| Crystal | Symmetry | Case | Theory | Result |
|---|---|---|---|---|
| Mg₂PdNi | P4/mmm, tetragonal | - | r²SCAN | density of electronic states g(E) within roughly 0.2 eV on either side of the Fermi level 0.349 states/eV per atom |
| LaOsSi₃ | I4mm, tetragonal | -3% isotropic strain within the (001) plane | WC | density of electronic states g(E) within roughly 0.2 eV on either side of the Fermi level 0.380 states/eV per atom |
| Ti₃MoC₃N | R3m, rhombohedral | - | rev-vdW-DF2 | density of electronic states g(E) within roughly 0.2 eV on either side of the Fermi level 0.391 states/eV per atom |
| VMoN | P4/nmm, tetragonal | - | SG4 | density of electronic states g(E) within roughly 0.2 eV on either side of the Fermi level 0.551 states/eV per atom |
| Sc₂SbSe | R3m, rhombohedral | - | HSE06 | density of electronic states g(E) within roughly 0.2 eV on either side of the Fermi level 0.583 states/eV per atom; Fermi-surface average of v_F 3.412 10⁵ m/s |
| L21 TiCu₂Al | - | - | PBEsol | density of electronic states g(E) within roughly 0.2 eV on either side of the Fermi level 0.429 states/eV per atom; Fermi-surface average of v_F 4.892 10⁵ m/s; polarization-averaged intraband plasma energy 4.745 eV; ρ_0λ averaged over transport directions 11.33 10⁻¹⁶ Ω m² |
| CSi₇ | Cm, monoclinic | - | r²SCAN | density of electronic states g(E) within roughly 0.2 eV on either side of the Fermi level 0.032 states/eV per atom |
| Zr₂AlN | R-3m, rhombohedral | - | r²SCAN | density of electronic states g(E) within roughly 0.2 eV on either side of the Fermi level 0.354 states/eV per atom; Fermi-surface average of v_F 4.944 10⁵ m/s; polarization-averaged intraband plasma energy 4.147 eV; unscreened plasma energy in the basal plane 4.144 eV; free-carrier plasma energy in the c direction 4.152 eV; ρ_0λ averaged over transport directions 16.85 10⁻¹⁶ Ω m² |
| Re₃Al₂Si₄ | C2, monoclinic | - | vdW-DF3-opt1 | density of electronic states g(E) within roughly 0.2 eV on either side of the Fermi level 0.290 states/eV per atom |
| Rh3In2S2 | R-3m | - | MS-B86bl | density of electronic states g(E) within roughly 0.2 eV on either side of the Fermi level 0.462 states/eV per atom |
| cupric oxide (CuO) | P4₂/mmc, tetragonal | uniaxial strain ε = +2.4% along [001] | OFR2 | density of electronic states g(E) within roughly 0.2 eV on either side of the Fermi level 0.552 states/eV per atom; Fermi-surface average of v_F 3.020 10⁵ m/s |
| MgSc₂N | P6₃/mmc, hexagonal | - | LDA | density of electronic states g(E) within roughly 0.2 eV on either side of the Fermi level 1.006 states/eV per atom |